DFT results

| compound | space group | case | method | remark | result |
|---|---|---|---|---|---|
| 3C-silicon carbide | F-43m, #216 | H-vacancy pair (H_i–V_C), 3C polytype, charge +3, nearly C3v symmetry, atom: the defect's H, with 2 Si as neighbours | r2SCAN | the H fills the vacancy | highest local vibrational mode (LVM) frequency with only this atom allowed to move 850 cm^-1; single-atom vibrational frequency along the axis of intermediate stiffness with all other atoms frozen 672 cm^-1; Einstein-oscillator wavenumber ν̃_E for one atom vibrating along its axis of smallest force constant in an otherwise rigid lattice 623 cm^-1 |
| clean α-Al2O3(0001) surface | - | surface Al atom (bonded to 3 O, and to N of the adsorbate; 0.3 Å above the adsorbate-free surface's top heavy atom; one of 2 alike) beside intact adsorbed Ta(NtBu)(NEt2)3, adsorbate coverage of 0.73 per nm² | HSE06 ΔSCF on r2SCAN+rVV10 geometries | its lab check passed, but had no case like this; partly dissociated, with a bond stretched by over 18%; its calibration, in a metal, may not carry over | binding energy E_b of the aluminum 2p3/2 level with respect to the vacuum level of the surface without adsorbates (calibrated to one measured line) 77.59 eV |
| BAs (F-43m) with C on 6.25% of the As sites (2.3×10²¹ cm⁻³) | - | periodic array of neutral dopants, at the undoped r2SCAN lattice, no spin-orbit coupling | HSE06 on r2SCAN geometries | not checked against measurements | scattering potential of the dopant for valence band holes (product of cell volume and r.m.s. matrix element, wave vector change 0.93 Å⁻¹, 0.52 eV from the band edge) 31 eV Å³ |
| the gas-phase ligand exchange Pt(CH3)3Cp + GeH4 → PtH(CH3)2Cp + GeH3CH3 | - | - | ωB97M-V//ωB97X-D3(BJ) | - | quantum tunnelling correction factor at 100 °C from the Eckart model for the highest transition state 1; quantum tunnelling correction factor at 200 °C from the Eckart model for the highest transition state 1; quantum tunnelling correction factor at 300 °C from the Eckart model for the highest transition state 1; quantum tunnelling correction factor at 400 °C from the Eckart model for the highest transition state 1 |
| gas-phase reaction of Sc(N(CH3)2)3 with SiH4 to form Sc(N(CH3)2)2(SiH3) and HN(CH3)2 | - | - | ωB97X-D3(BJ) | - | Sc-Si bond length in the first product (bond formed by the reaction) 2.76 Å; Mayer bond order of the first product's new scandium–silicon bond 0.84; q_Hirshfeld(Sc) in product 1 0.63 e; distance between the newly bonded H and N atoms in the second product 1.01 Å; Mayer bond order of the second product's new hydrogen–nitrogen bond 0.98 |
| capacitor at V = 0 (film: wurtzite Al0.86Sc0.14N (0001), both electrodes: VN (111) with V termination) | - | 8 cation layers thick, ordered alloy with minority cations in zigzag chains, rock-salt VN strained to match the film, abrupt interfaces, single domain | r2SCAN+rVV10 | not checked against measurements | normalized out-of-plane polarization P/P_bulk in the middle of the film 103 % |
| monoclinic ZrO2 | P21/c | Ge on Zr's site next to Y on Zr's site, charge 0, spin 1/2, about C1 symmetry, nucleus: O with 3 Zr at 2.12 to 2.18 Å and 1 O at 2.20 Å, with the most spin | HSE06 | a lower, rearranged state exists | p-orbital spin population in the atom's PAW sphere 0.451 electrons |
| Langmuir–Hinshelwood step SiH4* + F* → SiH3* + HF* on the (321) surface of Mo precovered with 10.8 F per nm² | - | simulation cell of 1.11 nm² in the surface plane | r2SCAN+rVV10//rev-vdW-DF2 | the same calculation in rev-vdW-DF2 missed its lab check on clean surfaces' barriers; the layer rearranges into a higher form than its reference, and a lower one may exist; an adsorbed state may be short-lived; it may split as it lands | transition-state energy relative to the separately adsorbed reactants 1.62 eV |